DFT results

Task: estimate the r2SCAN+rVV10 result for a fully strained (unrelaxed in-plane) epitaxial Ti layer on Zr(0001) (θ = 1 ML) (remark: the slab's magnetism may be an artefact).
Answer: E_vac − E_F 3.84 eV, shortest distance between the first layer and substrate Zr atoms 2.93 Å, magnitude of the Hirshfeld spin moment per top-layer atom 1.34 Bohr magnetons and d-band centre of the outermost atomic layer, referenced to the Fermi energy 1.01 eV